DFT results

r2SCAN predicts that the aluminum indium nitride AlInN2 in P2/m has a mass per unit volume of 6.691 g cm⁻³, an average nearest-neighbor distance of 2.128 Å, an a-axis length of 5.427 Å, a unit-cell parameter b of 3.080 Å, a c-axis lattice parameter of 7.564 Å and a conventional unit cell angle β of 90.09 degrees.
LDA predicts that the (10-10) surface of Mn3Pt intermetallic in P63/mmc (slab thickness = 8.9 Å) (remark: doubtful) has a specific surface energy of 3.09 J m-2.
PBEsol gives YGaSc3N5 in Cm a cell volume per atom of 11.6 Å³/atom.
PBE gives TaK2SbO6 in P4/mmm an a-axis length of 4.028 Å, a c-axis lattice parameter of 8.022 Å, a mass per unit volume of 6.083 g cm⁻³, an average nearest-neighbor distance of 2.175 Å and a mean bond length at the Ta site for 6-fold coordination of 2.010 Å.